{"compound": "rhombohedral lithium aluminum disulfide (LiAlS2)", "space_group": "R3m, #160", "method": "DFT-PBEsol", "refractive index at 193 nm": 2.594, "extinction coefficient at 193 nm": 2.060, "long-wavelength refractive index (mean over directions)": 2.307, "birefringence (extraordinary less ordinary index)": -0.279}